DFT results

crystal & system & theory & remark & log10(R_Cu(111)/R_SiO$_{2}$) for uptake at 150 °C & log10(R_Cu(111)/R_SiO$_{2}$) for uptake at 250 °C & log10(R_Cu(111)/R_SiO$_{2}$) for uptake at 350 °C \\
\hline
clean (111) surface of copper in comparison with amorphous SiO$_{2}$ bearing 4.1 OH per square nanometer & initial uptake of tetrakis(dimethylamido)zirconium with no inhibitor, under 10 Pa of precursor & transition-state theory on r²SCAN+rVV10 (no better than guessing on published processes) & this method missed its lab check on sticking probabilities; first steps on ideal surfaces, not a film's selectivity; one patch of a glass that a learned potential made; the slab has a lower form; this approach missed its lab check on selectivity; uptake on Cu(111) may be too high; uptake on SiO2 may be too high & 0.0 & 0.0 & 0.0 \\